1. Na2PtS2 in Immm, (010)-oriented surface, 6.6 Å slab: DFT-PBEsol specific surface energy 0.3 J m⁻²
2. Sn2OFBr in Cmme, (110)-oriented surface, 5.1 Å slab: DFT-HSE06 specific surface energy 0.1 J m⁻²
3. TaFe in Pm-3m, (110)-oriented surface, 8.6 Å slab: DFT-HSE06 (remark: doubtful: it includes the strain energy of another functional's geometry) specific surface energy 2.8 J m⁻²
4. perovskite NaCoF3, (100)-oriented surface, 11.2 Å slab: DFT-HSE06 (remark: not the ground state) specific surface energy 0.5 J m⁻²
5. HfTi2Si2 in P4/mbm, (100)-oriented surface, 10.3 Å slab: r2SCAN+SOC specific surface energy 2.5 J m⁻²
6. Ag2CuAl2 in R-3m, (10-11)-oriented surface, 4.9 Å slab: DFT (LDA) (remark: doubtful: it includes the strain energy of another functional's geometry) specific surface energy 1.4 J m⁻²
7. Sc3Ru2Au in P4/mmm, (110)-oriented surface, 9.2 Å slab: HISS (remark: doubtful: it includes the strain energy of another functional's geometry) specific surface energy 2.0 J m⁻²
8. Cu8Se in I4/mmm, (100)-oriented surface, 11.7 Å slab: DFT-PBEsol specific surface energy 1.3 J m⁻²